* cubic InP (F-43m, No. 216), hydrogen at an interstitial site, charge 0, spin 1/2, about C3v symmetry, nucleus: H with 1 P at 1.46 Å, part of the defect, 4.48 Å from the atom with the most spin: DFT-HSE06 (remark: this charge is never the stable one) smallest-magnitude principal value of the ¹H hyperfine tensor 231 MHz, middle principal ¹H HFC value by magnitude 231 MHz, largest-magnitude principal value of the ¹H hyperfine tensor 233 MHz
* monoclinic HfO2, complex formed by hydrogen at an interstitial site and a sulfur atom occupying an oxygen lattice site, charge 0, spin 1/2, on the O site with 3 Hf at a mean 2.08 Å, about C1 symmetry, nucleus: H with 1 S at 1.84 Å and 2 Hf at 1.98 to 2.36 Å, part of the defect and with the most spin: DFT-HSE06 (remark: this charge is never the stable one) smallest-magnitude principal value of the ¹H hyperfine tensor 622 MHz, middle principal ¹H HFC value by magnitude 627 MHz, largest-magnitude principal value of the ¹H hyperfine tensor 649 MHz
* ordered Hf0.5Zr0.5O2 (Pc, No. 7), complex formed by hydrogen at an interstitial site and a titanium atom occupying a hafnium lattice site, polar orthorhombic phase, Hf and Zr in alternate (001) planes, charge -3, spin 1, about C1 symmetry, nucleus: H with 1 Hf at 1.97 Å, 1 Zr at 1.97 Å and 2 O at 2.15 to 2.17 Å, part of the defect, 2.64 Å from the atom with the most spin: DFT-HSE06 smallest-magnitude principal value of the ¹H hyperfine tensor -5.23 MHz, middle principal ¹H HFC value by magnitude -5.47 MHz, largest-magnitude principal value of the ¹H hyperfine tensor 7.07 MHz